BaCu (P63/mmc) by DFT-r2SCAN -> Drude relaxation time at 300 K (r2SCAN, with any spin-orbit correction) 21.0 fs, Ziman resistivity ρe-ph at T = 77 K (r²SCAN plus SOC correction, if any) 6.94 μΩ-cm, ħω_p (r2SCAN, incl. any SOC correction) 2.68 eV, temperature coefficient of the phonon-limited resistivity at 300 K (r2SCAN, with any spin-orbit correction) 0.342 % per K, maximum-to-minimum directional resistivity ratio 1.06, minimum eigenvalue of the electron-phonon resistivity tensor ρe-ph at 300 K 31.66 μΩ-cm
In7Cd (Fm-3m, #225) by DFT-r2SCAN -> Drude relaxation time at 300 K (r2SCAN, with any spin-orbit correction) 4.4 fs, electron-phonon resistivity at 77 K in the Ziman approximation 3.08 μΩ-cm, ħω_p (r2SCAN, incl. any SOC correction) 9.24 eV, temperature coefficient of the phonon-limited resistivity at 300 K (r2SCAN, with any spin-orbit correction) 0.337 % per K, maximum-to-minimum directional resistivity ratio from r2SCAN with any spin-orbit coupling correction 1.00, minimum over directions of the phonon-limited resistivity ρ at 300 K (r2SCAN, with SOC correction if any) 12.91 μΩ-cm